Computed values

DFT-r2SCAN run on Co3Si (space group P63/mmc), V substituting for Co, 1 in 18 finished: average distance from the dopant site to its 12 nearest neighbors = 2.462 Å, change in cell volume per atom = 1.490 %
DFT-r2SCAN run on PtAu3 (space group P-6m2), Co substituting for Pt, 1 in 9 (remark: doubtful: the run may have ended in a false, metastable or unconverged electronic or spin state) finished: average distance from the dopant site to its 12 nearest neighbors = 2.831 Å